Simulation summary

ordered Sn₀.₃₇₅Si₀.₆₂₅ (R3m) (at 2 GPa) was studied in MS1, where its theoretical band-gap energy equals 0.61 eV.
GaAl5P5As (Cm) (at 2 GPa) was studied in Hartree-Fock, where its theoretical band-gap energy equals 7.61 eV.
Within r2SCAN0, ScGaAl2N4 (P3m1) (-0.5% uniaxial strain along [0001]) is found to have a theoretical band-gap energy of 5.09 eV.
MgScAlO₄ (magnesium scandium aluminum oxide) (Imma) was studied in DFT-HSE06, where its theoretical band-gap energy equals 5.95 eV.
Within DFT-HSE06, Ta₂NbRu intermetallic (P4/mmm) is found to have a theoretical band-gap energy of 0.00 eV.
Within DFT-HSE06, Ca₃PI₃ (Pmm2) is found to have a theoretical band-gap energy of 2.91 eV.
Within PBEsol+DMFT, CaRu₂GeP (I4mm) is found to have a theoretical band-gap energy of 0.00 eV.
CsNa2Bi (Pmmn) (at 1.5 GPa) was studied in DFT-PBEsol, where its theoretical band-gap energy equals 0.35 eV.